Calculations on a N substitutional on O in orthorhombic perovskite YScO3 (8d site (0.19, 0.57, 0.69), growth conditions most favorable to the defect) with r²SCAN with HSE06 band edges yield a formation energy with Fermi level in mid gap of 1.28 eV.

With HSE06, we obtain for an Al self-interstitial in Ca3Al2P4 (C2/c) a transition level above valence band (0/-1) of 1.77 eV and a transition level below conduction band (0/-1) of 0.16 eV.